Relaxed structures from a DFT study of S substituting for Ni at the coincidence interface of NiAl(110) with N-terminated wurtzite AlN(000-1)

They can include metastable forms and reference structures, such as a clean host or a free molecule. Learned potentials proposed many of the starting structures, and made any amorphous part.

A slab (Al98N44Ni53S, net moment 6.8 μB), relaxed in r2SCAN with the first 38 atoms held:
196
Lattice="0 8.0993 0 -11.4542 0 0 0 0 35.66" pbc="T T F"
N -9.78 0.406 13.835
N -4.585 1.871 13.835
N -7.696 2.583 13.781
N -10.831 3.317 13.76
N -2.509 4.079 13.802
N -5.62 4.825 13.829
N -8.712 5.543 13.826
N -0.382 6.274 13.809
N -3.549 7.023 13.772
N -6.683 7.758 13.758
N -1.451 1.138 13.863
Al -2.155 5.847 14.304
Al -3.206 0.655 14.429
Al -6.334 1.389 14.372
Al -9.443 2.183 14.405
Al -10.458 5.036 14.375
Al -5.301 6.611 14.374
Al -1.115 2.923 14.454
Al -4.247 3.633 14.496
Al -7.349 4.309 14.469
Al -8.4 7.311 14.474
Al -0.059 8.02 14.504
Ni -9.267 3.592 16.743
Ni -6.362 7.704 16.664
Ni -3.523 7.71 16.779
Al -7.821 1.606 16.923
Al -4.938 1.633 16.898
Al -2.098 1.623 16.938
Ni -6.432 3.643 16.889
Ni -0.684 3.629 16.87
Ni -3.584 3.658 16.941
Ni -9.199 7.661 16.92
Al -10.706 1.596 16.952
Al -10.674 5.668 17.004
Al -7.819 5.661 16.959
Al -4.978 5.652 16.973
Al -2.094 5.662 17.019
Ni -0.631 7.693 16.954
N -6.326 1.444 6.546
N -4.243 3.665 6.541
N -10.491 5.133 6.516
N -0.078 8.073 6.5
N -3.202 0.723 6.624
N -9.449 2.194 6.63
N -1.124 2.918 6.631
N -7.366 4.394 6.619
N -2.156 5.873 6.64
N -5.283 6.606 6.553
N -8.406 7.347 6.626
Al -9.85 0.407 6.948
Al -1.402 1.105 6.947
Al -4.621 1.936 6.921
Al -5.57 4.859 6.919
Al -0.35 6.331 6.904
Al -6.606 7.797 6.928
Al -7.655 2.588 6.962
Al -10.818 3.434 6.965
Al -2.547 4.087 6.974
Al -8.801 5.559 6.953
Al -3.589 7.039 6.977
N -9.772 0.4 8.893
N -1.465 1.147 8.892
N -4.56 1.859 8.895
N -7.714 2.622 8.901
N -10.828 3.327 8.91
N -2.482 4.087 8.912
N -5.63 4.804 8.892
N -8.729 5.556 8.896
N -0.418 6.29 8.902
N -3.518 7.028 8.921
N -6.675 7.759 8.904
Al -3.197 0.696 9.441
Al -6.317 1.422 9.38
Al -9.447 2.153 9.433
Al -1.122 2.893 9.439
Al -4.247 3.627 9.395
Al -7.361 4.376 9.435
Al -10.489 5.109 9.389
Al -2.142 5.844 9.442
Al -5.292 6.57 9.38
Al -8.406 7.315 9.431
Al -0.08 8.052 9.394
N -6.322 1.446 11.326
N -9.449 2.172 11.346
N -4.25 3.654 11.337
N -10.48 5.123 11.338
N -5.29 6.594 11.326
N -8.425 7.333 11.349
N -0.082 8.081 11.344
N -3.198 0.718 11.366
N -1.13 2.911 11.353
N -7.366 4.388 11.355
N -2.156 5.861 11.37
Al -6.671 7.783 11.837
Al -9.792 0.419 11.903
Al -1.453 1.159 11.92
Al -4.584 1.901 11.886
Al -7.701 2.623 11.862
Al -10.831 3.36 11.854
Al -2.51 4.093 11.883
Al -5.62 4.839 11.889
Al -8.735 5.574 11.894
Al -0.396 6.315 11.872
Al -3.549 7.051 11.851
Ni -9.241 1.586 18.946
Ni -6.389 1.627 18.944
Al -10.672 3.628 18.892
Al -7.838 3.627 18.891
Al -4.979 3.64 18.935
Al -2.099 3.641 18.928
Al -10.67 7.683 18.94
Al -7.791 7.684 18.891
Al -4.975 7.697 18.852
Al -2.12 7.694 18.91
Ni -3.547 1.632 18.974
Ni -0.671 1.61 18.968
Ni -6.404 5.648 19.005
Ni -9.224 5.658 19.001
Ni -3.558 5.671 18.976
Ni -0.651 5.665 18.98
Ni -9.248 3.631 20.924
Ni -0.659 3.635 20.937
Ni -6.388 7.684 20.917
Ni -3.542 7.688 20.926
Al -10.683 1.611 20.956
Al -7.82 1.608 20.958
Al -4.968 1.612 20.959
Al -2.1 1.613 20.968
Ni -6.406 3.639 20.977
Ni -3.532 3.641 20.979
Al -10.683 5.659 20.992
Al -7.829 5.662 21.005
Al -4.964 5.663 20.987
Al -2.093 5.663 20.986
Ni -9.244 7.685 20.976
Ni -0.667 7.688 20.96
Ni -9.256 1.604 22.955
Ni -6.39 1.613 22.965
Ni -3.54 1.617 22.964
Ni -0.653 1.601 22.974
Al -10.68 3.636 22.978
Al -7.834 3.636 22.992
Al -4.971 3.637 22.997
Al -2.083 3.639 23
Ni -3.529 5.649 23
Ni -9.274 5.67 23.04
Ni -6.395 5.653 23.008
Ni -0.646 5.665 23.031
Al -10.679 7.684 23.003
Al -7.818 7.684 22.993
Al -4.968 7.683 22.972
Al -2.104 7.681 22.982
Al -2.105 1.614 24.938
Al -10.676 1.637 25.011
Al -7.816 1.607 24.964
Al -4.98 1.618 24.999
Ni -9.237 3.625 24.998
Ni -3.575 3.644 25.03
Ni -0.624 3.64 25.023
Al -7.831 5.666 25.015
Al -4.965 5.666 25.018
Al -2.118 5.668 25.003
Ni -6.39 7.68 25.026
Ni -3.571 7.692 25.009
Ni -0.634 7.678 25.017
Ni -6.409 3.651 25.059
Al -10.658 5.619 25.13
Ni -9.256 7.676 25.059
Ni -9.244 1.618 26.931
Ni -3.501 1.635 26.934
Ni -0.717 1.627 26.922
Al -2.086 3.659 26.943
Ni -6.398 1.645 26.977
Ni -6.412 5.679 26.997
Ni -0.746 5.693 27.011
Al -2.107 7.704 26.959
Al -7.903 3.592 27.083
Ni -10.592 3.68 27.108
Al -5.042 3.66 27.145
Ni -9.115 5.718 27.143
Ni -3.588 5.68 27.067
Al -10.631 7.699 27.104
Al -5.024 7.708 27.123
Al -7.804 7.784 27.076
Al -10.762 1.809 28.816
Ni -3.407 3.658 28.89
Ni -0.807 3.678 28.872
Al -10.731 5.546 28.911
Ni -3.414 7.726 28.896
Ni -0.738 7.726 28.875
Al -4.85 1.638 28.951
Al -7.759 5.712 29.006
Al -2.085 1.635 29.173
Al -4.916 5.689 29.157
Al -2.09 5.709 29.201
S -6.503 5.685 30.768

A slab (Al98N44Ni53S, net moment 6.8 μB), relaxed in r2SCAN with the first 38 atoms held:
196
Lattice="0 8.0993 0 -11.4542 0 0 0 0 35.66" pbc="T T F"
N -9.78 0.406 13.835
N -4.585 1.871 13.835
N -7.696 2.583 13.781
N -10.831 3.317 13.76
N -2.509 4.079 13.802
N -5.62 4.825 13.829
N -8.712 5.543 13.826
N -0.382 6.274 13.809
N -3.549 7.023 13.772
N -6.683 7.758 13.758
N -1.451 1.138 13.863
Al -2.155 5.847 14.304
Al -3.206 0.655 14.429
Al -6.334 1.389 14.372
Al -9.443 2.183 14.405
Al -10.458 5.036 14.375
Al -5.301 6.611 14.374
Al -1.115 2.923 14.454
Al -4.247 3.633 14.496
Al -7.349 4.309 14.469
Al -8.4 7.311 14.474
Al -0.059 8.02 14.504
Ni -9.267 3.592 16.743
Ni -6.362 7.704 16.664
Ni -3.523 7.71 16.779
Al -7.821 1.606 16.923
Al -4.938 1.633 16.898
Al -2.098 1.623 16.938
Ni -6.432 3.643 16.889
Ni -0.684 3.629 16.87
Ni -3.584 3.658 16.941
Ni -9.199 7.661 16.92
Al -10.706 1.596 16.952
Al -10.674 5.668 17.004
Al -7.819 5.661 16.959
Al -4.978 5.652 16.973
Al -2.094 5.662 17.019
Ni -0.631 7.693 16.954
N -6.326 1.444 6.546
N -4.243 3.665 6.541
N -10.491 5.133 6.515
N -0.078 8.073 6.501
N -3.202 0.723 6.624
N -9.449 2.194 6.629
N -1.124 2.918 6.631
N -7.366 4.394 6.619
N -2.156 5.873 6.64
N -5.283 6.605 6.552
N -8.406 7.347 6.626
Al -9.85 0.407 6.948
Al -1.403 1.105 6.947
Al -4.621 1.936 6.921
Al -5.57 4.859 6.919
Al -0.35 6.331 6.904
Al -6.606 7.797 6.928
Al -7.655 2.587 6.962
Al -10.818 3.434 6.965
Al -2.547 4.087 6.974
Al -8.801 5.559 6.953
Al -3.589 7.039 6.977
N -9.772 0.4 8.892
N -1.465 1.147 8.892
N -4.56 1.859 8.895
N -7.714 2.622 8.902
N -10.828 3.327 8.91
N -2.481 4.087 8.912
N -5.63 4.804 8.892
N -8.729 5.556 8.896
N -0.418 6.29 8.902
N -3.518 7.028 8.92
N -6.675 7.759 8.904
Al -3.197 0.696 9.441
Al -6.317 1.422 9.38
Al -9.447 2.153 9.433
Al -1.121 2.892 9.439
Al -4.247 3.627 9.395
Al -7.361 4.376 9.435
Al -10.489 5.109 9.389
Al -2.142 5.844 9.442
Al -5.292 6.57 9.38
Al -8.406 7.315 9.431
Al -0.08 8.052 9.394
N -6.322 1.446 11.326
N -9.449 2.172 11.346
N -4.25 3.654 11.337
N -10.48 5.123 11.338
N -5.29 6.594 11.326
N -8.425 7.333 11.349
N -0.082 8.081 11.344
N -3.198 0.718 11.366
N -1.13 2.911 11.353
N -7.366 4.388 11.355
N -2.156 5.861 11.37
Al -6.671 7.783 11.837
Al -9.792 0.42 11.903
Al -1.453 1.158 11.92
Al -4.584 1.901 11.886
Al -7.701 2.623 11.862
Al -10.831 3.359 11.855
Al -2.51 4.093 11.883
Al -5.62 4.839 11.889
Al -8.735 5.574 11.894
Al -0.396 6.315 11.871
Al -3.549 7.052 11.851
Ni -9.242 1.585 18.945
Ni -6.388 1.625 18.945
Al -10.672 3.627 18.894
Al -7.84 3.627 18.892
Al -4.979 3.64 18.931
Al -2.097 3.641 18.925
Al -10.671 7.683 18.942
Al -7.791 7.684 18.894
Al -4.974 7.696 18.852
Al -2.12 7.694 18.909
Ni -3.546 1.632 18.975
Ni -0.672 1.608 18.973
Ni -6.402 5.645 19.007
Ni -9.225 5.658 18.997
Ni -3.559 5.67 18.978
Ni -0.651 5.664 18.975
Ni -9.252 3.632 20.93
Ni -0.663 3.639 20.939
Ni -6.383 7.688 20.922
Ni -3.539 7.691 20.931
Al -10.688 1.612 20.961
Al -7.823 1.608 20.955
Al -4.963 1.614 20.959
Al -2.097 1.615 20.972
Ni -6.4 3.637 20.97
Ni -3.53 3.642 20.968
Al -10.686 5.66 20.988
Al -7.825 5.663 21
Al -4.961 5.666 20.991
Al -2.098 5.666 20.983
Ni -9.247 7.685 20.978
Ni -0.673 7.689 20.962
Ni -6.384 1.622 22.948
Ni -9.263 1.607 22.965
Ni -3.53 1.619 22.967
Ni -0.667 1.605 22.995
Al -10.689 3.639 22.977
Al -7.832 3.638 22.978
Al -4.964 3.64 22.992
Al -2.084 3.641 23.003
Ni -9.268 5.675 23.024
Ni -6.383 5.663 23.012
Ni -3.525 5.655 23.007
Ni -0.667 5.669 23.02
Al -10.693 7.687 22.992
Al -7.809 7.691 22.986
Al -4.96 7.688 22.983
Al -2.111 7.684 22.998
Al -10.672 1.643 25.02
Al -7.815 1.602 24.956
Al -4.968 1.616 24.985
Al -2.128 1.608 24.976
Ni -9.23 3.637 24.984
Ni -6.419 3.636 25.024
Ni -3.561 3.646 25.018
Ni -0.631 3.63 25.042
Al -7.811 5.67 25.004
Al -4.977 5.657 25.035
Al -2.107 5.668 25.032
Ni -9.264 7.686 25.012
Ni -6.382 7.682 25.038
Ni -0.641 7.685 25.027
Al -10.678 5.624 25.065
Ni -3.575 7.68 25.056
Ni -9.225 1.596 26.933
Ni -6.385 1.622 26.948
Ni -0.712 1.616 26.922
Ni -3.571 1.611 27.015
Al -2.099 3.658 26.959
Ni -9.164 5.676 27.001
Ni -0.641 5.686 27.028
Al -2.104 7.684 27.003
Ni -10.575 3.648 27.099
Al -7.896 3.572 27.083
Al -5.004 3.642 27.062
Ni -6.458 5.642 27.076
Ni -3.61 5.682 27.077
Al -10.616 7.689 27.098
Al -5.047 7.688 27.132
Al -7.828 7.755 27.055
Al -10.747 1.803 28.81
Ni -0.792 3.673 28.855
Ni -3.504 7.695 28.933
Ni -0.704 7.721 28.888
Al -4.967 1.642 29.035
Ni -3.361 3.677 28.968
Al -10.633 5.504 28.971
Al -7.882 5.708 29.032
Al -2.087 1.601 29.132
Al -5.025 5.61 29.142
Al -2.068 5.727 29.159
S -5.093 3.521 30.376

A slab (Al98N44Ni53S, net moment 6.8 μB), relaxed in r2SCAN with the first 38 atoms held:
196
Lattice="0 8.0993 0 -11.4542 0 0 0 0 35.66" pbc="T T F"
N -9.78 0.406 13.835
N -4.585 1.871 13.835
N -7.696 2.583 13.781
N -10.831 3.317 13.76
N -2.509 4.079 13.802
N -5.62 4.825 13.829
N -8.712 5.543 13.826
N -0.382 6.274 13.809
N -3.549 7.023 13.772
N -6.683 7.758 13.758
N -1.451 1.138 13.863
Al -2.155 5.847 14.304
Al -3.206 0.655 14.429
Al -6.334 1.389 14.372
Al -9.443 2.183 14.405
Al -10.458 5.036 14.375
Al -5.301 6.611 14.374
Al -1.115 2.923 14.454
Al -4.247 3.633 14.496
Al -7.349 4.309 14.469
Al -8.4 7.311 14.474
Al -0.059 8.02 14.504
Ni -9.267 3.592 16.743
Ni -6.362 7.704 16.664
Ni -3.523 7.71 16.779
Al -7.821 1.606 16.923
Al -4.938 1.633 16.898
Al -2.098 1.623 16.938
Ni -6.432 3.643 16.889
Ni -0.684 3.629 16.87
Ni -3.584 3.658 16.941
Ni -9.199 7.661 16.92
Al -10.706 1.596 16.952
Al -10.674 5.668 17.004
Al -7.819 5.661 16.959
Al -4.978 5.652 16.973
Al -2.094 5.662 17.019
Ni -0.631 7.693 16.954
N -6.326 1.444 6.545
N -4.242 3.665 6.542
N -10.491 5.133 6.515
N -0.078 8.073 6.5
N -3.202 0.723 6.624
N -9.449 2.194 6.629
N -1.123 2.918 6.631
N -7.366 4.394 6.619
N -2.156 5.873 6.64
N -5.283 6.606 6.553
N -8.405 7.347 6.626
Al -9.849 0.407 6.949
Al -1.402 1.105 6.947
Al -4.622 1.936 6.921
Al -5.57 4.859 6.92
Al -0.35 6.331 6.904
Al -6.605 7.797 6.928
Al -7.655 2.588 6.961
Al -10.818 3.434 6.965
Al -2.546 4.088 6.975
Al -8.8 5.559 6.952
Al -3.588 7.039 6.977
N -9.772 0.399 8.892
N -1.465 1.147 8.892
N -4.56 1.859 8.895
N -7.714 2.622 8.901
N -10.828 3.327 8.91
N -2.482 4.087 8.912
N -5.63 4.804 8.892
N -8.729 5.556 8.896
N -0.419 6.289 8.902
N -3.518 7.028 8.921
N -6.676 7.759 8.903
Al -3.197 0.696 9.441
Al -6.317 1.422 9.38
Al -9.447 2.153 9.433
Al -1.121 2.892 9.439
Al -4.247 3.627 9.395
Al -7.362 4.376 9.434
Al -10.489 5.109 9.389
Al -2.142 5.844 9.442
Al -5.292 6.57 9.381
Al -8.406 7.314 9.431
Al -0.08 8.052 9.394
N -6.322 1.446 11.326
N -9.449 2.172 11.346
N -4.25 3.654 11.337
N -10.48 5.123 11.338
N -5.29 6.594 11.326
N -8.425 7.333 11.349
N -0.082 8.081 11.344
N -3.198 0.718 11.366
N -1.129 2.911 11.353
N -7.366 4.388 11.355
N -2.156 5.861 11.37
Al -6.671 7.783 11.838
Al -9.792 0.419 11.903
Al -1.452 1.158 11.92
Al -4.585 1.901 11.886
Al -7.701 2.623 11.861
Al -10.831 3.36 11.855
Al -2.51 4.093 11.882
Al -5.62 4.839 11.889
Al -8.735 5.573 11.894
Al -0.396 6.315 11.872
Al -3.549 7.052 11.851
Ni -9.239 1.587 18.945
Ni -6.388 1.629 18.946
Al -10.67 3.63 18.886
Al -7.838 3.629 18.89
Al -4.979 3.641 18.933
Al -2.1 3.642 18.923
Al -10.668 7.684 18.942
Al -7.79 7.686 18.896
Al -4.978 7.698 18.855
Al -2.121 7.695 18.911
Ni -3.55 1.632 18.977
Ni -0.672 1.609 18.972
Ni -6.402 5.65 19.006
Ni -9.224 5.662 19.001
Ni -3.56 5.672 18.972
Ni -0.651 5.669 18.978
Ni -9.254 3.634 20.916
Ni -0.657 3.637 20.918
Ni -6.388 7.688 20.935
Ni -3.546 7.689 20.928
Al -10.683 1.611 20.959
Al -7.819 1.609 20.958
Al -4.967 1.614 20.968
Al -2.105 1.614 20.968
Ni -6.397 3.64 20.971
Ni -3.537 3.644 20.973
Al -10.683 5.664 20.992
Al -7.828 5.665 21.003
Al -4.965 5.667 20.991
Al -2.094 5.667 20.98
Ni -9.24 7.69 20.984
Ni -0.67 7.692 20.966
Ni -9.259 1.597 22.96
Ni -6.39 1.622 22.973
Ni -3.537 1.613 22.984
Ni -0.663 1.591 22.968
Al -10.692 3.637 22.97
Al -7.838 3.634 22.961
Al -4.956 3.64 23.006
Al -2.083 3.64 22.968
Ni -6.404 5.646 23.015
Ni -9.273 5.673 23.042
Ni -3.518 5.657 22.994
Ni -0.652 5.68 23.026
Al -10.682 7.685 23.008
Al -7.819 7.687 23.012
Al -4.974 7.686 22.979
Al -2.101 7.684 22.997
Ni -9.211 3.622 24.942
Al -7.822 1.604 24.985
Al -4.982 1.636 25.008
Al -2.092 1.608 24.973
Al -10.693 1.658 24.994
Ni -0.699 3.63 24.973
Ni -6.452 3.655 25.011
Ni -3.464 3.651 25.03
Al -7.848 5.677 25.041
Al -4.96 5.669 24.99
Al -2.077 5.685 25.03
Ni -3.577 7.702 25.005
Al -10.678 5.609 25.105
Ni -9.279 7.682 25.079
Ni -6.394 7.695 25.054
Ni -0.606 7.69 25.06
Ni -9.295 1.611 26.914
Ni -10.674 3.678 26.904
Al -4.947 3.669 26.925
Ni -0.672 1.579 26.971
Ni -6.446 1.698 27.023
Ni -3.498 1.673 26.958
Ni -6.403 5.68 26.981
Ni -3.551 5.691 26.985
Al -2.143 7.722 26.966
Al -7.986 3.596 27.127
Al -1.892 3.693 27.148
Ni -9.203 5.765 27.129
Ni -0.642 5.805 27.103
Al -5.024 7.739 27.106
Al -7.815 7.774 27.116
Al -10.621 7.735 27.2
Al -10.768 2.13 28.816
Ni -6.209 3.736 28.844
Ni -3.566 3.697 28.85
Al -10.691 5.08 28.883
Ni -3.518 7.754 28.913
Ni -0.844 7.814 28.892
Al -4.95 1.664 29.017
Al -7.771 5.515 28.996
Al -2.19 1.683 29.091
Al -4.924 5.736 29.106
Al -2.164 5.739 29.082
S -10.662 3.557 30.529
